DFT results

According to r²SCAN+rVV10, PaHCl6 in P-1 has a d$_{NN}$(H–Cl) of 1.56 Å and a d$_{NN}$(Pa–Cl) of 2.50 Å.
At the r2SCAN level, tetragonal Ca$_2$Pd$_3$PtGe$_4$ (calcium palladium platinum germanide) in P-4m2 shows a Ca 3d contribution to N(E$_F$) in states per eV per Ca atom of 0.34, a Pd 4d contribution to N(E$_F$) in states per eV per Pd atom of 0.27, a Pt 5d contribution to N(E$_F$) in states per eV per Pt atom of 0.45, a Ge 4s contribution to N(E$_F$) in states per eV per Ge atom of 0.058 and a Ge 4p contribution to N(E$_F$) in states per eV per Ge atom of 0.47.